Calculated properties

r2SCAN+rVV10 gives monoclinic PoCl (space group C2/m) a theoretical smallest direct gap of 0.654 eV.

r2SCAN predicts that tetragonal Zr₂As (space group I4/mmm) (ε = +2% along [001], all other strain components zero) has a mean distance to the nearest neighbour of 2.818 Å, a shortest distance from Zr to its first shell of neighbours of 2.788 Å and a longest distance from Zr to its first shell of neighbours of 2.903 Å.